DFT results

loss of one I atom from adsorbed CH$_{3}$CH$_{2}$I to the Co(0001) surface, leaving C$_{2}$H$_{5}$* and I* | RPBE//rev-vdW-DF2 (remark: not checked against measurements) | reaction energy E$_{rxn}$, non-interacting separate adsorbates: -0.87 eV
the reaction cyclo[CCHCH(O)CHCHCH]* → CHCHCHCCHCHO* on Ir(111) | optB88-vdW//rev-vdW-DF2 (remark: not checked against measurements) | reaction energy E$_{rxn}$, non-interacting separate adsorbates: -0.46 eV
reaction C2H6* → C2H5* + H* on Si-terminated ZrSi2(021) (axes c < a < b) | optB88-vdW//rev-vdW-DF2 (remark: not checked against measurements) | reaction energy E$_{rxn}$, non-interacting separate adsorbates: -0.71 eV
bare Mo(110) surface, reaction Hthd → C11H19O2* + H* (by C-H scission; Hthd = 2,2,6,6-tetramethyl-3,5-heptanedione (enol)), 1.54 nm² cell | optB88-vdW//r²SCAN+rVV10 (remark: not checked against measurements) | ΔE$_{r}$ for forming the adsorbed products from the non-interacting reactants, with the surface annealed: -2.83 eV
amorphous Ta$_{2}$O$_{5}$ film surface with an areal OH density of 4.7/nm², reaction Ru(tmm)(CO)3 → Ru(tmm)(CO)2* + CO (Ru(tmm)(CO)3 = tricarbonyl(trimethylenemethane)ruthenium) at a full inhibitor layer of acetic acid (bound by AcOH + OH* → C2H3O2* + H2O; 3.9 per nm²), 1.27 nm² cell | HSE06-D3(BJ)//r²SCAN+rVV10 (remark: not checked against measurements; one patch of a glass that a learned potential made; the reference layer relaxed to a lower form; the slab has a lower form) | reaction energy with the products still adsorbed, referenced to the separated reactants: 0.35 eV
Ti(C$_{2}$H$_{5}$)Cl$_{3}$* decomposition to TiCl$_{3}$* + C$_{2}$H$_{5}$* on an Al-terminated γ-TiAl(110) slab | rev-vdW-DF2 (remark: this method puts whole depositions too far uphill) | reaction energy E$_{rxn}$, non-interacting separate adsorbates: 0.40 eV
CHC* → CH* + C* on I-precovered Rh(111) (4.0 I/nm²), 1.01 nm² cell | rev-vdW-DF2 (remark: not checked against measurements) | reaction energy E$_{rxn}$, non-interacting separate adsorbates: -0.40 eV
α-cristobalite SiO$_{2}$(101) surface with a single-silanol density of 4.9 nm⁻², reaction O-Hf(C5H5)(NMe2)2* + O3 → O-Hf(NMe2)2(C5H5O3)* (oxidant's insertion; following O-H* + HfCp(NMe2)3 → O-Hf(C5H5)(NMe2)2* + HNMe2; the grafted Hf is bonded to one O of the surface), 1.63 nm² cell | HSE06-D3(BJ)//r²SCAN+rVV10 (remark: not checked against measurements) | E(product) − E(separated reactants): -0.82 eV | reaction energy relative to the separated reactants, product at the best site found: -1.16 eV
F atom transfer from adsorbed SiHF$_{3}$ to the Si-terminated (112) surface of tetragonal MoSi$_{2}$, leaving SiHF$_{2}$* | r²SCAN+rVV10//rev-vdW-DF2 (remark: not checked against measurements) | reaction energy E$_{rxn}$, non-interacting separate adsorbates: -0.88 eV
Cl-terminated Si(100)-(2×1), one Cl per dimer atom, etch step (*Si)2(*SiCl)SiCl → the surface without it + SiCl2(g) (SiCl2 leaving, with its neighbour's Cl), 1.18 nm² cell | HSE06-D3(BJ)//r²SCAN+rVV10 (remark: not checked against measurements) | ΔE$_{rxn}$ (separated products, best site found): 5.78 eV
*Ta(CO)$_{4}$ → *Ta(CO)$_{3}$ + *CO on the Si-terminated (10-12) facet of TaSi$_{2}$ | optB88-vdW//rev-vdW-DF2 (remark: this method puts whole depositions too far uphill; the surface itself rearranges) | reaction energy E$_{rxn}$, non-interacting separate adsorbates: -0.53 eV
amorphous phase of TiO$_{2}$, reaction Ti-O + NH3 → Ti-NH2 + H-O of one molecule with one Ti-O bond, at one 2.02 Å bond picked as typical, with the attacked Ti bonded to 6 O, and the leaving O to 3 Ti at angles of 109° and 129° to the bond | PBE0-D3(BJ) on r²SCAN+rVV10 geometries (remark: the same calculation in r2SCAN+rVV10 missed its lab check on reaction energies; a learned potential made the glass; other bonds change too; the search is unsure in glasses with a metal; the attacked bond doesn't fully break) | energy of the product minus that of the free molecule plus the empty glass: 1.43 eV